N vacancy close to the GaN(0001)/HfO<sub>2</sub> interface, at a depth of 1.5 Å in GaN, measured from interface 1 between its Ga face (0001) and HfO<sub>2</sub> | HSE06 hybrid DFT (remark: one site in one model; one charge is only metastable; this method missed its lab check) | energy of the -1/-2 transition level relative to the valence-band edge of GaN 3.83 eV | energy of the -1/-3 transition level relative to the valence-band edge of GaN 3.79 eV | energy of the -2/-3 transition level relative to the valence-band edge of GaN 3.75 eV
an N vacancy with added F near the interface of SiO2 on GaN(1-100), 0.5 Å into the GaN from interface 1 | HSE06 hybrid DFT (remark: one site in one model; a metastable level; this method missed its lab check) | energy of the +2/+1 transition level relative to the valence-band edge of GaN 1.88 eV | energy of the +1/0 transition level relative to the valence-band edge of GaN 1.60 eV
an N dangling bond (backed by two Si and one Ga) with O in place of the N near the interface of Si3N4 on the polar faces of GaN, 1.4 Å into the amorphous Si3N4 from interface 1, the Ga face, (0001), of GaN against Si3N4 | TASK (remark: one site in one model; one charge is only metastable; the glass itself may hold the carrier; the defect moves or rebonds away from this site; the carrier is trapped on other atoms nearby; the same calculation in HSE06 missed its lab check) | energy of the +1/0 transition level relative to the valence-band edge of GaN 0.37 eV
nitrogen vacancy with an added fluorine atom near the interface of Al<sub>2</sub>SiO<sub>5</sub> deposited on GaN(0001), at a depth of 1.5 Å in GaN, measured from interface 1 between its Ga face (0001) and Al<sub>2</sub>SiO<sub>5</sub> | HISS (remark: one site in one model; a metastable level in HSE06; its depth differs with its charge; the same calculation in HSE06 missed its lab check) | energy of the +1/0 transition level relative to the valence-band edge of GaN 2.26 eV
interstitial oxygen close to the interface between Al<sub>2</sub>O<sub>3</sub> and GaN(0001), 2.2 Å into the GaN from interface 1, the Ga face, (0001), of GaN against Al2O3, bonded to 4 Ga at charge +2, bonded to 3 Ga at charge -2 | r2SCAN meta-GGA (remark: one site in one model; not converged with the cell's size; the same calculation in HSE06 missed its lab check) | energy of the 0/-2 transition level relative to the valence-band edge of GaN 1.99 eV